Simulation summary

We ran r2SCAN+rVV10 on Li3Ba3Ag2 in Cmcm (remark: the magnetic order is undecided) and found that its magnetization M is 0.0 μB per atom.

We ran r2SCAN on Ga3MgY in No. 63 and found that its magnetization M is 0.0 μB per atom.

We ran HSE06, on the structure from r2SCAN on AlGeSe in R-3m and found that its optical dielectric constant ε∞ calculated with HSE06 is 7.10.

We ran HSE06 on BaSe2S in P-421m and found that its theoretical E_gap is 1.9 eV.

When In2MgTe4 in No. 82 is calculated with r2SCAN, the cell volume per atom is 36 Å^3/atom.

We ran r2SCAN+rVV10 on AuIn3O6 in C2/m and found that its modulus of elasticity in shear is 40 GPa and its elastic modulus (E) is 106 GPa.

When Zn5Te4Se in No. 156 is calculated with G₀W₀@r2SCAN, with spin-orbit coupling where it matters, at 300 K, the electron DOS effective mass (G0W0) is 0.23 m₀.

We ran r2SCAN, with a whole hole on RbCOF3 in No. 14 (element: C, hole: whole) and found that its energy of the first inflection in the carbon K-edge XANES in the full core-hole (FCH) approximation is 294.2 eV, its position of the first C K-edge XANES peak (full core hole) is 294.6 eV, its full-core-hole (FCH) C 1s photoabsorption cross section at the lowest-energy peak is 24.306 Mb and its energy of the strongest C K-edge peak (full core hole) is 294.6 eV.